Computed values

compound & symmetry & theory & result \\
\hline
Sr₅In₅Si & P6̄m2 & r2SCAN meta-GGA & field gradient Vzz (Si) -0.83 ×10²¹ V/m²; field gradient's asymmetry (Si) 0.00 \\
Co2P5O16 & P2/c & r2SCAN+U & field gradient Vzz (Co) -2.93 ×10²¹ V/m²; field gradient's asymmetry (Co) 0.19; quadrupole coupling size (Co) 29.8 MHz; highest NQR line (Co) 6.36 MHz \\
SrHgPb & P6₃mc & r2SCAN meta-GGA & field gradient Vzz (Sr) 0.91 ×10²¹ V/m²; field gradient's asymmetry (Sr) 0.00; quadrupole coupling size (Sr) 6.73 MHz; highest NQR line (Sr) 1.12 MHz; field gradient Vzz (Pb) 2.53 ×10²¹ V/m²; field gradient's asymmetry (Pb) 0.00 \\
Ba₃Zn₃In₂ & Cmcm & r2SCAN meta-GGA & field gradient Vzz (In) -2.25 ×10²¹ V/m²; field gradient's asymmetry (In) 0.28; quadrupole coupling size (In) 42.0 MHz; highest NQR line (In) 6.96 MHz \\
TiMnCo₂Pt₂Al₂ & P4̄m2 & r2SCAN meta-GGA & field gradient Vzz (Ti) -0.20 ×10²¹ V/m²; field gradient's asymmetry (Ti) 0.00; quadrupole coupling size (Ti) 1.21 MHz; highest NQR line (Ti) 0.259 MHz; field gradient Vzz (Mn) 0.32 ×10²¹ V/m²; field gradient's asymmetry (Mn) 0.00 \\
LaRhSi & P2₁3 & r2SCAN meta-GGA & field gradient Vzz (Si) 4.04 ×10²¹ V/m²; field gradient's asymmetry (Si) 0.00 \\
Ti8Sn2Bi & C2/m & r2SCAN meta-GGA & field gradient Vzz (Sn) 8.19 ×10²¹ V/m²; field gradient's asymmetry (Sn) 0.37; field gradient Vzz (Bi) -12.3 ×10²¹ V/m²; field gradient's asymmetry (Bi) 0.09; quadrupole coupling size (Bi) 126 MHz; highest NQR line (Bi) 20.9 MHz \\
Tl2PdBr3Cl & Amm2 & r2SCAN+rVV10 & field gradient Vzz (Tl) -3.13 ×10²¹ V/m²; field gradient's asymmetry (Tl) 0.95; field gradient Vzz (Cl) 15.0 ×10²¹ V/m²; field gradient's asymmetry (Cl) 0.15; quadrupole coupling size (Cl) 29.6 MHz; highest NQR line (Cl) 14.8 MHz \\
EuNi₁₂B₆ & R3̄m & r2SCAN meta-GGA & field gradient Vzz (Eu) -2.80 ×10²¹ V/m²; field gradient's asymmetry (Eu) 0.00; quadrupole coupling size (Eu) 61.1 MHz; highest NQR line (Eu) 18.3 MHz; field gradient Vzz (B) 0.60 ×10²¹ V/m²; field gradient's asymmetry (B) 0.33 \\
CaPd₃Au & Imma & r2SCAN meta-GGA & field gradient Vzz (Ca) 2.43 ×10²¹ V/m²; field gradient's asymmetry (Ca) 0.88; quadrupole coupling size (Ca) 2.40 MHz; highest NQR line (Ca) 0.472 MHz \\
YFe₄Ga₈ & I4/mmm & r2SCAN meta-GGA & field gradient Vzz (Y) 5.30 ×10²¹ V/m²; field gradient's asymmetry (Y) 0.12; field gradient Vzz (Fe) 2.38 ×10²¹ V/m²; field gradient's asymmetry (Fe) 0.78 \\
Y2MnO4(AsO4) & I-4m2 & r2SCAN+U & field gradient Vzz (Mn) -4.33 ×10²¹ V/m²; field gradient's asymmetry (Mn) 0.00; quadrupole coupling size (Mn) 34.5 MHz; highest NQR line (Mn) 10.4 MHz; field gradient Vzz (As) -3.56 ×10²¹ V/m²; field gradient's asymmetry (As) 0.00 \\